compound	symmetry	case	method	remark	result
InAuZr	F4̄3m, #216	-	DFT-PBEsol	-	ΔHf -0.53 eV/atom
Ac₂SeSTe	P3m1, #156	-	DFT-r2SCAN	-	volume 34.9 A^3/atom
InLaS₂	R3̄m, #166	-	r2SCAN+rVV10	doubtful: it includes the strain energy of another functional's geometry	ΔHf -1.67 eV/atom
Ta₂Se	P4/nmm, #129	-	r2SCAN+D3(BJ)	-	min. optical phonon freq. at Γ (imag. as negative) 43.97 cm⁻¹
SnGeSiO₆	P312, #149	-3% biaxial strain in the (0001) plane	DFT-PBEsol	without LO-TO splitting	highest optical phonon frequency at Γ 792 cm⁻¹
Zn₃Cd₂S₂Se₃	Imm2, #44	+1% biaxial strain in the (001) plane	r2SCAN+D4	-	total energy per atom referenced to zero strain 0.941 meV/atom; average in-plane normal stress (+ tensile, − compressive) 0.639 GPa
C₄F₁₂P₂	P1̄, #2	at 1 GPa	r2SCAN+D3(BJ)	-	volume 12.4 A^3/atom
Ga₄Ti₂Sc	I4/mmm, #139	-	AM05	-	ΔHf -0.58 eV/atom
CuAlCo₃W	I4/mmm, #139	-	DFT-PBEsol	-	volume 11.6 A^3/atom
Pt₄MoHf	Pmmm, #47	-	WC	-	mean density of states in a window of roughly ±0.2 eV centred on EF 0.567 states/eV per atom
Zn₂Cu₃Ta	P4/mmm, #123	-	DFT-PBEsol	-	K0 155 GPa
SnAu₄Pd	C2/m, #12	+2.25% biaxial strain in the (010) plane, other dimensions held	DFT (LDA)	-	mean density of states in a window of roughly ±0.2 eV centred on EF 0.359 states/eV per atom